DFT results

orthorhombic Hf3Pd4P3(100) surface in Pnma, no. 62 (top layer HfP, then Hf) was studied in DFT (r2SCAN), where its surface energy equals 1.88 J/m².